Calculated properties

According to DD-PBE0 on HSE06 geometries, a carbon vacancy defect (VC) in 3C-silicon carbide (F-43m) (3C polytype, charge +1, spin 1/2, about Cs symmetry, nucleus: Si with 4 C at 1.87 to 1.88 Å, 4.5 Å from the atom with the most spin, mean of 4 alike) has a net spin on the atom (in its Voronoi cell) of 0.004 electrons.
According to HSE06, a pair made of a boron substitutional and a nitrogen substitutional (BSi–NSi) in silicon (charge -1, spin 1/2, about C3v symmetry, nucleus: Si with 4 Si at 2.35 to 2.36 Å, 8.13 Å from the atom with the most spin, mean of 3 alike) (remark: sensitive to the k-mesh) has a net spin on the atom (in its Voronoi cell) of 0.004 electrons, a net s spin on the atom (in its PAW sphere) of 0.001 electrons and a net p spin on the atom (in its PAW sphere) of 0.001 electrons.
At the HSE06 level, a pair made of a hydrogen interstitial defect and a hydrogen interstitial defect (H_i–H_i) in β-silicon nitride (charge -1, spin 1/2, about Cs symmetry, nucleus: Si with 4 N at 1.70 to 1.74 Å, 3.13 Å from the atom with the most spin) (remark: this charge is never the stable one) shows a net spin on the atom (in its Voronoi cell) of 0.032 electrons, a net s spin on the atom (in its PAW sphere) of 0.012 electrons, a net p spin on the atom (in its PAW sphere) of 0.017 electrons and a net d spin on the atom (in its PAW sphere) of 0.002 electrons.
At the HSE06 level, tin replacing silicon (SnSi) in disilicon dinitride oxide (Cmc21) (charge -1, spin 1/2, about C1 symmetry, nucleus: Sn with 1 O at 2.02 Å and 3 N at 2.05 to 2.11 Å, part of the defect and with the most spin) (remark: this charge is never the stable one) shows a net spin on the atom (in its Voronoi cell) of 0.441 electrons, a net s spin on the atom (in its PAW sphere) of 0.267 electrons, a net p spin on the atom (in its PAW sphere) of 0.086 electrons, a net d spin on the atom (in its PAW sphere) of 0.027 electrons and a net f spin on the atom (in its PAW sphere) of 0.013 electrons.
According to r2SCAN on HSE06 geometries, a nitrogen interstitial defect (N_i) in α-aluminium oxide (charge 0, spin 1/2, about C1 symmetry, nucleus: O with 4 Al at 1.83 to 2.08 Å, 2.35 Å from the atom with the most spin) has a net spin on the atom (in its Voronoi cell) of 0.033 electrons.
According to DD-PBE0 on HSE06 geometries, a pair made of a fluorine interstitial defect and a hydrogen interstitial defect (F_i–H_i) in monoclinic hafnium dioxide (charge -1, spin 1/2, about C1 symmetry, nucleus: Hf with 7 O at 2.05 to 2.22 Å, 3.39 Å from the atom with the most spin) (remark: this charge is never the stable one) has a net spin on the atom (in its Voronoi cell) of 0.029 electrons.
At the PBEsol on HSE06 geometries level, a pair made of aluminum replacing silicon and a hydrogen interstitial defect (Al_Si–H_i) in low quartz (silicon dioxide) (charge +1, spin 1/2, about C1 symmetry, nucleus: Si with 4 O at 1.59 to 1.67 Å, 1.67 Å from the atom with the most spin) (remark: HSE06, which gave the structure, may spread the hole too far) shows a net spin on the atom (in its Voronoi cell) of -0.007 electrons.
At the HSE06 level, a pair made of a hydrogen interstitial defect and a hydrogen interstitial defect (H_i–H_i) in m-zirconium oxide (charge +1, spin 1/2, about C1 symmetry, nucleus: Zr with 7 O at 2.04 to 2.32 Å, 4.0 Å from the atom with the most spin) (remark: this charge is never the stable one) shows a net spin on the atom (in its Voronoi cell) of 0.026 electrons, a net s spin on the atom (in its PAW sphere) of 0.002 electrons and a net d spin on the atom (in its PAW sphere) of 0.020 electrons.
According to r2SCAN on HSE06 geometries, a pair made of hafnium replacing indium and a zinc vacancy defect (HfIn–VZn) in IGZO (P2/m) (Ga and Zn ordered in rows, charge 0, spin 1/2, on the In site with 6 O at a mean 2.19 Å, about C1 symmetry, nucleus: In with 6 O at 2.11 to 2.24 Å, 4.75 Å from the atom with the most spin) (remark: this charge is never the stable one) has a net spin on the atom (in its Voronoi cell) of 0.000 electrons.
At the r2SCAN on HSE06 geometries level, a silicon vacancy defect (VSi) in zinc-blende SiGe (an ordered alloy, charge +1, spin 1/2, about C3v symmetry, nucleus: Ge with 4 Si at 2.40 to 2.41 Å, 4.0 Å from the atom with the most spin, mean of 3 alike) (remark: sensitive to the k-mesh) shows a net spin on the atom (in its Voronoi cell) of 0.035 electrons.
According to r2SCAN on HSE06 geometries, a pair made of nitrogen replacing oxygen and nitrogen replacing oxygen (NO–NO) in monoclinic gallia (charge -1, spin 1/2, on the O site with 3 Ga at a mean 1.87 Å and the O site with 3 Ga at a mean 1.87 Å, about C2h symmetry, nucleus: O with 4 Ga at 1.88 to 2.15 Å, 2.88 Å from the atom with the most spin, mean of 4 alike) (remark: this charge is never the stable one) has a net spin on the atom (in its Voronoi cell) of -0.003 electrons.